Calculated properties

- TmTaO4 (P2/c): r²SCAN electron density of states mass 3.4 m_e, effective density of conduction states at 300 K 1.6e+20 per cm³, distance to the next conduction band 0.11 eV, hole mass 2.4 m_e, hole density of states mass 2.4 m_e, effective density of valence states at 300 K 9.4e+19 per cm³
- URuGa (P-62m): r²SCAN resistivity times mean free path along worst axis 22.9 ×10⁻¹⁶ Ω m², spin polarisation of current -59 %
- Ti4AlSn (C2/m): r²SCAN states at the Fermi level per eV per atom of its element (Ti 3d) 0.74, states at the Fermi level per eV per atom of its element (Al 3p) 0.14, states at the Fermi level per eV per atom of its element (Sn 5s) 0.009, states at the Fermi level per eV per atom of its element (Sn 5p) 0.12
- Ag2RuO2F4 (C2/m): r2SCAN + SOC valence spin splitting 0.00 meV, valence spin splitting coefficient α 0.00 eV Å, conduction spin splitting 0.00 meV, conduction spin splitting coefficient α 0.00 eV Å
- Li3Cr2VO6 (C2/m): r2SCAN+U shifted to the HSE06 gap refractive index at long wavelengths 2.05, electronic permittivity 4.20, refractive index at 589 nm 2.11, birefringence at long wavelengths 0.235, birefringence at 589 nm 0.313, Abbe number 17
- LaAg3F12 (R-3c): r²SCAN distance to the next valence band 0.00 eV
- BaCuCrS3 (Cmcm): r²SCAN electron density of states mass 1.7 m_e, effective density of conduction states at 300 K 5.4e+19 per cm³, distance to the next conduction band of its spin 0.36 eV, distance to the conduction bottom of the other spin 0.81 eV, hole mass 0.97 m_e, hole density of states mass 1.0 m_e
- Ga2BiP (I-42d): r2SCAN+rVV10 volume 25 Å³ per atom
- VRuRhZn (F-43m): r²SCAN electrons per atom (filled shells, Zn 3d) 9.9, band centre from the Fermi level (filled shells, Zn 3d) -7.47 eV
- KAc(SeO3)2 (R-3): r²SCAN electrons per atom (filled shells, Se 4p) 2.1, band centre from the valence band top (filled shells, Se 4p) -4.79 eV, electrons per atom (filled shells, O 2p) 4.8, band centre from the valence band top (filled shells, O 2p) -2.47 eV
- Ag2AuSiSe4 (I-42m): r2SCAN+rVV10 absorption of a small sphere in water (400 to 700 nm) 8.9 μm²/μm³, absorption of a small sphere in water (700 to 1350 nm) 11 μm²/μm³
- Ca2Ir3Si5 (C2/c): r²SCAN interband ε2 (0.5 eV) 42, interband ε2 (0.75 eV) 38, interband ε2 (1 eV) 29, interband ε2 (1.25 eV) 25, interband ε2 (1.5 eV) 19, interband ε2 (2 eV) 15